Calculated properties

1. Zr-Ti-Mn-Rh compound Zr2Ti2Mn3Rh [P4/mmm], 4 + 4 superlattice: r2SCAN (remark: doubtful) reflectivity R(λ = 589 nm) 48.71 %, real part of the complex refractive index at 589 nm 2.905, extinction coefficient at 589 nm 2.721, real part of the complex refractive index at 193 nm 1.145, extinction coefficient at 193 nm 2.246
2. BaSrMgZnSi2 [Pm], 2 + 2 superlattice: PBEsol reflectivity R(λ = 589 nm) 55.88 %, real part of the complex refractive index at 589 nm 4.173, extinction coefficient at 589 nm 3.328, real part of the complex refractive index at 193 nm 0.690, extinction coefficient at 193 nm 1.755
3. Al-Ga-Sn-Bi compound AlGaSnBi2 [P4/mmm], 2 + 2 superlattice: PBEsol reflectivity R(λ = 589 nm) 81.98 %, real part of the complex refractive index at 589 nm 1.847, extinction coefficient at 589 nm 5.737, real part of the complex refractive index at 193 nm 0.344, extinction coefficient at 193 nm 2.025
4. U-Co-Ni-Sn compound UCo2Ni2Sn [Imm2], 1 + 1 superlattice: r2SCAN reflectivity R(λ = 589 nm) 57.85 %, real part of the complex refractive index at 589 nm 3.781, extinction coefficient at 589 nm 3.609, real part of the complex refractive index at 193 nm 1.362, extinction coefficient at 193 nm 2.272
5. Ir-Sn-Pb compound IrSnPb [P4/nmm], 1 + 1 superlattice: rSCAN reflectivity R(λ = 589 nm) 58.37 %, real part of the complex refractive index at 589 nm 2.897, extinction coefficient at 589 nm 3.556, real part of the complex refractive index at 193 nm 1.319, extinction coefficient at 193 nm 2.304
6. yttrium lutetium bismuth oxide (YLuBiO2) [Cmme], 2 + 2 superlattice: r2SCAN (remark: doubtful) reflectivity R(λ = 589 nm) 5.854 %, real part of the complex refractive index at 589 nm 1.374, extinction coefficient at 589 nm 0.449